Simulation summary

ScGa2RhO6 [Cm] by Boltzmann equation in the hybrid HSE06 → share of the lattice thermal conductivity that is tunnelling between modes at 300 K by the Boltzmann equation in HSE06 0.50 %, ratio of the best direction's lattice thermal conductivity to the worst's at 300 K by the Boltzmann equation in HSE06 2.55, lattice thermal conductivity in its worst direction at 300 K by the Boltzmann equation in HSE06 19.64 W/(m K), mean width of the phonons, as a share of their frequency, at 300 K by the Boltzmann equation in HSE06 0.67 %, mean lattice thermal conductivity in HSE06 at 300 K 31.9 W/(m K)